Computed values

isolated Mo(ads) at step B (triangular microfacet) of Cu(111) by transition-state theory on PBEsol with r²SCAN+rVV10's prefactor (remark: the same calculation in r2SCAN+rVV10 missed its lab check on barriers; the adatom is metastable, as it's lower once it enters or rearranges the surface; the prefactor is assumed, and may be tenfold off; only a scale, as the barrier is under 3 kT) → step-down rate per path via exchange with a step-edge atom at 25 °C 8.6e+10 s⁻¹, step-down rate per path via exchange with a step-edge atom at 100 °C 1.4e+11 s⁻¹, step-down rate per path via exchange with a step-edge atom at 250 °C 2.3e+11 s⁻¹, step-down rate per path via exchange with a step-edge atom at 400 °C 3.1e+11 s⁻¹